Simulation summary

compound & case & method & remark & result \\
\hline
amorphous SiO2 with 4.1 OH per nm² & HfCl4 adsorbed on a full inhibitor layer of 1,2,4-triazole (bound by triazole + OH* → C2H2N3* + H2O; 3.4 per nm²), 1.45 nm² cell & transition-state theory on HSE06-D3(BJ)//r2SCAN+rVV10 & not checked against measurements; one patch of a glass that a learned potential made; the slab has a lower form; with estimated vibrations & Arrhenius activation energy of molecular desorption at 250 °C 1.56 eV; log10 of the rate constant for non-dissociative desorption in s⁻¹ at 150 °C -0.6; log10 of the rate constant for non-dissociative desorption in s⁻¹ at 250 °C 2.9; log10 of the rate constant for non-dissociative desorption in s⁻¹ at 350 °C 5.3 \\
amorphous Al2O3 with 7.2×10¹⁴ OH/cm² & bis(tert-butylimido)bis(dimethylamido)molybdenum adsorbed on a full inhibitor layer of ethanol (bound by EtOH + OH* → C2H5O* + H2O; 5.4 per nm²), less one molecule per cell,, 1.11 nm² cell & transition-state theory on HSE06-D3(BJ)//r2SCAN+rVV10 & not checked against measurements; crowded by its periodic images; one patch of a glass that a learned potential made; the slab has a lower form; with estimated vibrations & Arrhenius activation energy of molecular desorption at 250 °C 0.99 eV; log10 of the rate constant for non-dissociative desorption in s⁻¹ at 150 °C 7.9; log10 of the rate constant for non-dissociative desorption in s⁻¹ at 250 °C 10.1; log10 of the rate constant for non-dissociative desorption in s⁻¹ at 350 °C 11.7 \\
Ru (0001), bare & tetrakis(dimethylamido)hafnium adsorbed on a full inhibitor layer of thiophene (bound by thiophene → C4H4S*; 2.5 per nm²), less one molecule per cell,, 1.57 nm² cell & transition-state theory on r2SCAN+rVV10 & not checked against measurements; with estimated vibrations & Arrhenius activation energy of molecular desorption at 250 °C 1.76 eV; log10 of the desorption prefactor of the molecularly adsorbed species in s⁻¹ at 250 °C 23.6; log10 of the rate constant for non-dissociative desorption in s⁻¹ at 150 °C 2.6; log10 of the rate constant for non-dissociative desorption in s⁻¹ at 250 °C 6.7; log10 of the rate constant for non-dissociative desorption in s⁻¹ at 350 °C 9.4 \\
bare W(110) & tetrakis(tert-butoxo)hafnium adsorbed, 1.48 nm² cell & transition-state theory on rev-vdW-DF2//r2SCAN+rVV10 & this method missed its lab check on desorption & Arrhenius activation energy of molecular desorption at 250 °C 2.75 eV; log10 of the rate constant for non-dissociative desorption in s⁻¹ at 150 °C -8.4; log10 of the rate constant for non-dissociative desorption in s⁻¹ at 250 °C -2.1; log10 of the rate constant for non-dissociative desorption in s⁻¹ at 350 °C 2.1; log10 of the rate constant for non-dissociative desorption in s⁻¹ at 450 °C 5.1 \\
amorphous HfO2 with 6.7×10¹⁴ OH/cm² & HfCl4 adsorbed on a full inhibitor layer of 3-hexyne (bound by hexyne + H* → C6H11*; 2.5 per nm²), less one molecule per cell,, 1.19 nm² cell & transition-state theory on ωB97M-V//r2SCAN+rVV10 & not checked against measurements; one patch of a glass that a learned potential made; with estimated vibrations & Arrhenius activation energy of molecular desorption at 250 °C 2.09 eV; log10 of the rate constant for non-dissociative desorption in s⁻¹ at 150 °C -7.2; log10 of the rate constant for non-dissociative desorption in s⁻¹ at 250 °C -2.4; log10 of the rate constant for non-dissociative desorption in s⁻¹ at 350 °C 0.8 \\
clean TiN(100) surface & MoCl5 adsorbed on a full inhibitor layer of butylamine (bound by BuNH2 → C4H10N* + ½ H2; 5.6 per nm²), 1.78 nm² cell & transition-state theory on r2SCAN+rVV10 & not checked against measurements; the adsorbed precursor is ionized, so this holds only at about one per cell; with estimated vibrations & Arrhenius activation energy of molecular desorption at 400 °C 1.46 eV; log10 of the desorption prefactor of the molecularly adsorbed species in s⁻¹ at 400 °C 16.8; log10 of the rate constant for non-dissociative desorption in s⁻¹ at 250 °C 2.7; log10 of the rate constant for non-dissociative desorption in s⁻¹ at 400 °C 5.9; log10 of the rate constant for non-dissociative desorption in s⁻¹ at 550 °C 7.9 \\
amorphous Si3N4 with 4.3×10¹⁴ cm⁻² NH2 and 4.3×10¹⁴ cm⁻² NH & HfCl4 adsorbed on a full inhibitor layer of butanoic acid (bound by nPrCOOH + NH2* → C4H7O2* + NH3; 4.3 per nm²), less one molecule per cell,, 1.16 nm² cell & transition-state theory on ωB97M-V//r2SCAN+rVV10 & not checked against measurements; one patch of a glass that a learned potential made; the slab has a lower form; with estimated vibrations & Arrhenius activation energy of molecular desorption at 250 °C 1.69 eV; log10 of the rate constant for non-dissociative desorption in s⁻¹ at 150 °C -2.4; log10 of the rate constant for non-dissociative desorption in s⁻¹ at 250 °C 1.5; log10 of the rate constant for non-dissociative desorption in s⁻¹ at 350 °C 4.1 \\